formula & symmetry & functional & remark & result \\
\hline
Sn5Ge7 (tin germanide) & P3 & PET-OMat-S (machine-learned potential) & - & elastic constant C44 26.02 GPa \\
Ba2ZnB6O12 & R-3 & SevenNet-0 (machine-learned potential) & - & elastic constant C44 10.61 GPa; Poisson's ratio (Hill average) 0.315; longitudinal speed of sound in a polycrystal 4.782 km/s; transverse speed of sound in a polycrystal 2.485 km/s; elastic Debye temperature 361.1 K \\
hcp Cu & - & PET-OMat-S (machine-learned potential) & - & elastic constant C44 40.96 GPa \\
ordered Sc0.75Ga0.25N & P4/mmm & PBEsol & - & elastic constant C44 157.6 GPa; Poisson's ratio (Hill average) 0.212; longitudinal speed of sound in a polycrystal 9.080 km/s; transverse speed of sound in a polycrystal 5.488 km/s; elastic Debye temperature 816.3 K \\
YAlN2 (yttrium aluminum nitride) & P3m1 & SevenNet-l3i5+D3(BJ) (machine-learned potential) & - & elastic constant C44 24.76 GPa; Poisson's ratio (Hill average) 0.366; longitudinal speed of sound in a polycrystal 6.765 km/s; transverse speed of sound in a polycrystal 3.107 km/s; elastic Debye temperature 430.2 K \\
MoP (molybdenum phosphide) & P-6m2 & PET-OMat-S (machine-learned potential) & - & elastic constant C44 175.9 GPa \\
CsKHCl & P4mm & SevenNet-l3i5 (machine-learned potential) & - & elastic constant C44 5.91 GPa; Poisson's ratio (Hill average) 0.280; longitudinal speed of sound in a polycrystal 3.217 km/s; transverse speed of sound in a polycrystal 1.779 km/s; elastic Debye temperature 182.0 K \\
intermetallic CoPt2Ni & P3m1 & EAM (force field) & - & elastic constant C44 60.33 GPa; Poisson's ratio (Hill average) 0.371; longitudinal speed of sound in a polycrystal 4.287 km/s; transverse speed of sound in a polycrystal 1.943 km/s; elastic Debye temperature 277.7 K \\
Pb3C2Ge & P3m1 & PET-OMAD-S (machine-learned potential) & - & elastic constant C44 20.31 GPa \\
Sr3ZrTi2O9 (strontium zirconium titanium oxide) & P-3m1 & MACE-MPA-0+D3(BJ) (machine-learned potential) & - & elastic constant C44 108.8 GPa \\
rhombohedral CsGeBr3 & - & PET-OMAD-S (machine-learned potential) & - & elastic constant C44 10.88 GPa; Poisson's ratio (Hill average) 0.220; longitudinal speed of sound in a polycrystal 2.424 km/s; transverse speed of sound in a polycrystal 1.452 km/s; elastic Debye temperature 148.4 K \\
TiSi3C4 & P3m1 & MACE-MPA-0 (machine-learned potential) & - & elastic constant C44 91.12 GPa \\
MnFePt6 & P4/mmm & SevenNet-l3i5 (machine-learned potential) & - & elastic constant C44 109.2 GPa \\
RbLiNb2O6 & R3 & MACE-MPA-0+D3(BJ) (machine-learned potential) & - & elastic constant C44 11.46 GPa; Poisson's ratio (Hill average) 0.266; longitudinal speed of sound in a polycrystal 4.112 km/s; transverse speed of sound in a polycrystal 2.324 km/s; elastic Debye temperature 304.8 K \\
GaSbO4 & P3_121 & SevenNet-l3i5 (machine-learned potential) & - & elastic constant C44 14.64 GPa; Poisson's ratio (Hill average) 0.262; longitudinal speed of sound in a polycrystal 2.966 km/s; transverse speed of sound in a polycrystal 1.684 km/s; elastic Debye temperature 219.5 K \\
ThV2H2 & P6/mmm & PET-OMat-S (machine-learned potential) & - & elastic constant C44 77.84 GPa; Poisson's ratio (Hill average) 0.286; longitudinal speed of sound in a polycrystal 4.326 km/s; transverse speed of sound in a polycrystal 2.369 km/s; elastic Debye temperature 334.4 K \\
intermetallic Au3InSn4 & P-3m1 & PET-MAD-S 1.6 (machine-learned potential) & - & elastic constant C44 10.90 GPa \\
intermetallic HgY & Pm-3m & r2SCAN & - & elastic constant C44 41.14 GPa; Poisson's ratio (Hill average) 0.313; longitudinal speed of sound in a polycrystal 3.498 km/s; transverse speed of sound in a polycrystal 1.826 km/s; elastic Debye temperature 206.8 K \\
ordered In0.5Ga0.25Al0.25Sb & R3m & MACE-MPA-0 (machine-learned potential) & - & elastic constant C44 17.50 GPa; Poisson's ratio (Hill average) 0.300; Vickers hardness (empirical estimate) 3.084 GPa; longitudinal speed of sound in a polycrystal 3.736 km/s; transverse speed of sound in a polycrystal 1.996 km/s; elastic Debye temperature 207.1 K \\
MoNbN (molybdenum niobium nitride) & P3m1 & PET-OMat-S (machine-learned potential) & - & elastic constant C44 51.77 GPa; Poisson's ratio (Hill average) 0.341; longitudinal speed of sound in a polycrystal 6.242 km/s; transverse speed of sound in a polycrystal 3.064 km/s; elastic Debye temperature 432.8 K \\
VSiC2 & P3m1 & PET-OMat-S (machine-learned potential) & - & elastic constant C44 56.08 GPa; Poisson's ratio (Hill average) 0.309; longitudinal speed of sound in a polycrystal 8.946 km/s; transverse speed of sound in a polycrystal 4.702 km/s; elastic Debye temperature 702.3 K \\
intermetallic LiPtGa2 & Fm-3m & LDA & - & elastic constant C44 74.33 GPa; Poisson's ratio (Hill average) 0.376 \\
Bi2FeAlO6 (bismuth iron aluminum oxide) & R3 & PET-OMat-S (machine-learned potential) & not the ground state & elastic constant C44 48.06 GPa \\
ordered InP0.6As0.4 & I-4m2 & SevenNet-0 (machine-learned potential) & - & elastic constant C44 26.81 GPa; Poisson's ratio (Hill average) 0.298; Vickers hardness (empirical estimate) 3.707 GPa; longitudinal speed of sound in a polycrystal 4.156 km/s; transverse speed of sound in a polycrystal 2.231 km/s; elastic Debye temperature 245.7 K \\